Computed values

| formula | space group | observed | method | refractive index n | birefringence |
|---|---|---|---|---|---|
| tetragonal Sr$_{2}$GaSbO$_{6}$ | I4/m | - | r²SCAN, of the electrons alone, at long wavelengths | 1.999 | 0.008 |
| monoclinic Li$_{2}$MnSnO$_{4}$ | Pc | - | HSE06, on the structure from r²SCAN, of the electrons alone, at long wavelengths | 1.821 | 0.048 |
| monoclinic LaTaO$_{4}$ | - | - | r²SCAN, of the electrons alone, at long wavelengths | 2.173 | 0.050 |
| triclinic CuV$_{2}$O$_{6}$ | P$\bar{1}$ | - | HSE06, on the structure from r²SCAN+U, of the electrons alone, at long wavelengths | 2.125 | 0.152 |
| BaGe2O5 | P21/c | - | r²SCANh, of the electrons alone, at long wavelengths | 1.795 | 0.110 |
| ferroelectric LiTaO3 | R3c | refractive index = 2.18 (single crystal, at 633 nm, listed as n0), size of the birefringence = 0.006 (single crystal, at 589 nm) | r²SCAN, of the electrons alone, at long wavelengths | 2.150 | 0.006 |
| orthorhombic Sr$_{2}$Al$_{2}$O$_{5}$ | Pbca | - | HSE06, of the electrons alone, at long wavelengths | 1.715 | 0.017 |
| monoclinic FeTiO$_{3}$ | Cc | FeTiO3 (ilmenite, R-3): refractive index = 2.7 (at 589 nm, in the basal plane) | HSE06, on the structure from r²SCAN+U, of the electrons alone, at long wavelengths | 2.351 | 0.199 |
| Ni2Co(PO4)2 | P21/c | - | HSE06, on the structure from r²SCAN+U, of the electrons alone, at long wavelengths | 1.771 | 0.084 |
| MgV4O10 | Amm2 | - | HSE06, on the structure from r²SCAN+U, of the electrons alone, at long wavelengths | 1.901 | 0.270 |
| SrZrO3 | Pnma | - | PBE0, of the electrons alone, at long wavelengths | 1.999 | 0.007 |
| MgMnGe2O6 | R3 | - | HSE06, on the structure from r²SCAN+U, of the electrons alone, at long wavelengths | 1.893 | 0.059 |
| BiGaTeO6 | P312 | - | PBEsol, of the electrons alone, at long wavelengths | 2.284 | 0.012 |
| triclinic Pb$_{2}$B$_{2}$O$_{5}$ | P1 | - | r²SCAN, of the electrons alone, at long wavelengths | 2.067 | 0.083 |
| tetragonal Ba$_{5}$Sb$_{2}$O$_{2}$ | P4/mmm | - | r²SCAN, of the electrons alone, at long wavelengths | 2.737 | 0.176 |